DFT results

At the DFT-r2SCAN level, the (02-21) face of Mg2HfTa6O11 [#164] (remark: may be polar) shows a surface energy σ of 1.78 J/m^2. According to DFT-r2SCAN, the (100) face of LiPN2 [#33] has a surface energy σ of 2.08 J/m^2.